DFT results

MACE-MPA-0 (machine-learned potential) run on hexagonal TaNiSi [P-62m] finished: C44 = 161.9 GPa, Poisson's ratio (Hill) = 0.289, polycrystalline longitudinal sound velocity = 5.616 km/s, shear sound speed (polycrystalline) = 3.060 km/s, Debye temperature from elastic constants = 426.9 K
r2SCAN+rVV10 run on Co4HfNbSi4 [Cmmm] finished: mean density of states in a window of roughly ±0.2 eV centred on EF = 0.411 states/eV per atom
PBEsol run on trigonal RbPbTlBr6 [P312], under biaxial strain of -0.75% in the (11-20) plane (remark: without LO-TO splitting) finished: maximum zone-center phonon frequency (no LO-TO splitting) = 146 1/cm
HSE06 run on cubic ordered Si0.75Ge0.25 [Fm-3m] finished: average volume per atom = 15.4 A^3/atom
PBEsol run on orthorhombic GaAl2As3 [Immm] finished: lowest Γ-point phonon frequency excluding acoustic modes (imaginary reported as negative) = 73.20 1/cm
PET-OMAD-S (machine-learned potential) run on CdHg3ZnSe5 [Imm2] finished: formation energy from the elements = -0.36 eV atom⁻¹
PBEsol run on tetragonal BaZn2GaGe [I-4m2] finished: bulk modulus = 56 GPa
r²SCAN run on Cu2ZnSnS4 [P-42m], -2.4% biaxial strain in the (001) plane finished: E_strained − E_unstrained = 6.643 meV per atom, ⟨σ∥⟩ (tension positive) = -2.293 GPa
PBEsol run on cubic Sc3GaPb [Pm-3m] finished: formation energy from the elements = -0.21 eV atom⁻¹
AM05 run on tetragonal La3Sn [I4/mmm] finished: formation energy from the elements = -0.48 eV atom⁻¹
HSE06 run on rhombohedral Ga2AlB2P5 [R3m] finished: calculated lowest direct band-gap energy E_dir = 1.585 eV, hole effective mass (harmonic mean over directions) = 0.321 m_e
r²SCAN run on tetragonal HfNb2Mn3 [P4/mmm] (remark: without LO-TO splitting) finished: maximum zone-center phonon frequency (no LO-TO splitting) = 304 1/cm
r²SCAN run on tetragonal CuInSiSe4 [I-4] finished: formation energy from the elements = -0.54 eV atom⁻¹
SCAN+rVV10 run on trigonal ordered GaP0.75As0.25 [P3m1] finished: calculated VBM–CBM gap = 1.31 eV; vs measured: GaP0.75As0.25 (alloy, F-43m): band gap 2.12 eV (300 K, indirect, single-crystal epitaxial film, optical measurement)
PBEsol run on monoclinic Al3PAsSb [Cm] finished: formation energy from the elements = -0.34 eV atom⁻¹
PBEsol+DMFT run on orthorhombic ordered Mo0.5W0.5Ge2 [Cmmm] finished: largest persistent d-electron local moment in the paramagnet = 0.000 Bohr magnetons, max. d-shell μ_inst = 1.709 Bohr magnetons, mass enhancement m*/m = 1.041
AM05 run on tetragonal Sr2Au2NiO2Se2 [I4/mmm] finished: magnetic moment = 0.04 μB/atom
PBEsol run on CaHfNbIr2 [I-4m2] finished: mean density of states in a window of roughly ±0.2 eV centred on EF = 0.561 states/eV per atom, Hill-averaged shear modulus GH = 46.10 GPa, Young's modulus E in the Hill approximation = 125.2 GPa, C11 = 202.4 GPa, C12 = 121.7 GPa, C13 = 115.6 GPa
r²SCAN run on Al2PSb [R3m], at 2 GPa (remark: without LO-TO splitting) finished: maximum zone-center phonon frequency (no LO-TO splitting) = 450 1/cm
SevenNet-l3i5 (machine-learned potential) run on orthorhombic Ba2SiO4 [Fddd] finished: formation energy from the elements = -2.92 eV atom⁻¹; vs measured: Ba2SiO4 (orthorhombic, Pnma): formation enthalpy -2272.3 kJ/mol (298 K)
r²SCAN run on beta-Nb2C finished: average volume per atom = 14.0 A^3/atom
BLYP+D3(BJ) run on SrO4Br2 [Ccce] finished: average volume per atom = 17.3 A^3/atom
BEEF-vdW run on orthorhombic Li2AgCl3 [Immm] finished: hole effective mass (harmonic mean over directions) = 1.806 m_e
LDA run on rhombohedral ordered ScSi1.5Ge0.5 [R-3m], at the lattice parameters of Sc2Al3Ge (remark: doubtful) finished: mean density of states in a window of roughly ±0.2 eV centred on EF = 0.908 states/eV per atom
PET-OMAD-S (machine-learned potential) run on cubic Au3TaSe4 [P-43m] finished: bulk modulus = 35 GPa
MACE-MPA-0 (machine-learned potential) run on Co10SiGe [C2/m] finished: shear sound speed (polycrystalline) = 3.182 km/s, Debye temperature from elastic constants = 476.2 K
vdW-DF2 run on trigonal ordered InP0.5As0.25Sb0.25 [P3m1], under biaxial strain of -1% in the (0001) plane (remark: without LO-TO splitting) finished: maximum zone-center phonon frequency (no LO-TO splitting) = 272 1/cm
r²SCAN run on monoclinic La3Y3InGa2Ge3 [C2], +3% (001) biaxial strain, out-of-plane dimension fixed finished: mean nearest-neighbour (NN) spacing = 2.931 Å, d_min(Ge–first shell) = 2.696 Å, first-shell Ge bond distance (max.) = 2.845 Å
r²SCAN run on monoclinic ordered Cs1.5K0.5AuAs0.5P0.5 [Pm] (remark: doubtful) finished: ⟨ε∞⟩ = 6.273, polarization-averaged long-wavelength refractive index = 2.505
HSE06+D3(BJ) run on rhombohedral TaS2 [R-3m], strained +4.5% in shear between [11-20] and [1-100] finished: calculated VBM–CBM gap = 0.00 eV
r2SCAN+rVV10 run on cubic Pd2AgAs [Fm-3m] finished: average volume per atom = 15.7 A^3/atom
PET-OMat-S (machine-learned potential) run on cubic ZrZn2Ga [Fm-3m] finished: lowest Γ-point phonon frequency excluding acoustic modes (imaginary reported as negative) = 116.7 1/cm